Computed values

formula & space group & system & theory & remark & result & experimental value \\
\hline
lithium bromide (LiBr) & P6$_3$/mmc & biaxially strained by -1% in the (10-10) plane & GW (G0W0 from PBE) & - & calculated minimum direct band gap 7.050 eV & unstrained LiBr (NaCl structure, Fm-3m): band gap = 7.6 eV \\
platinum silicide (PtSi) & Fm-3m & - & PBE & - & bulk modulus 164 GPa & - \\
Co$_2$PdNiP$_2$ & P-62m & - & PBE & - & heat of formation -0.35 eV/atom & - \\
RuV$_2$WO$_{10}$ & Pmn2$_1$ & - & PBE & - & heat of formation -1.84 eV/atom & - \\
sinoite (disilicon dinitride oxide) & - & biaxially strained by +1.2% in the (010) plane & PBE0@PBE & - & calculated band gap E$_g$ 7.04 eV & - \\
In$_4$Al$_2$N$_3$As$_3$ & Pmm2 & biaxially strained by -2% in the (001) plane & PBEsol & - & longest As bond length in the first coordination shell 2.606 Å; strain along the (001) plane normal 2.945 % & - \\
MnPtNi$_2$ & Pmm2 & biaxially strained by +2% in the (001) plane & SevenNet-0 (machine-learned potential) & doubtful: this method may have relaxed the cell to another structure than the given one & E$_{strain}$ 3.585 meV atom⁻¹; ⟨σ$_∥$⟩ (tension positive) 3.942 GPa & - \\
silicon dioxide (SiO$_2$) & Cc & - & r2SCAN & - & m$_e$* 0.56 m_e & SiO2 (amorphous): electron mass = 0.5 m_e (film, tunnelling effective mass, thermally grown thin oxide, Fowler-Nordheim tunnelling) \\